Calculated properties

Q: What does r²SCAN+U give for CrCu3F12Tl2 (space group #12)?
A: The enthalpy of formation is -2.15 eV/atom.

Task: estimate the r²SCAN result for M-fergusonite thulium orthoniobate.
Answer: elastic shear modulus 66.9 GPa, tensile modulus 177 GPa, negative ratio of transverse to axial strain 0.32, D_calc 7.61 g cm⁻³, B 161 GPa and universal anisotropy factor AU 0.89

Task: estimate the r²SCAN+rVV10 shifted to the HSE06 gap result for C24H44N2O4 (space group #2).
Answer: direct optical absorption onset E_onset at 1 μm⁻¹ 4.79 eV, computed blueshift of the absorption onset from the bandgap 0.02 eV, direct optical absorption onset E_onset at 10 μm⁻¹ 5.59 eV, 589 nm absorption coefficient due to k-conserving transitions 0.00 per μm and ideal solar cell efficiency for a 0.5 μm thick absorber with direct absorption only 0.0 %

Task: estimate the r²SCAN result for Ti2PdCu2Zn2 (space group R-3m).
Answer: net spin moment 0.00 μB per atom